crystal, symmetry, case, theory, remark, highest zone-center phonon frequency [cm-1]
MgLaNi2Ge2, P-3m1, -, PET-OMat-S (machine-learned potential), without LO-TO splitting, 306
Pd3In, Pm-3m, -0.8% uniaxial strain along [110], SevenNet-0 (machine-learned potential), without LO-TO splitting, 170